According to PBEsol, monoclinic AgAlSnTe2S2 [C2, #5] (remark: doubtful) has a mean electronic relative permittivity of 9.577 and a long-wavelength refractive index (mean over directions) of 3.095.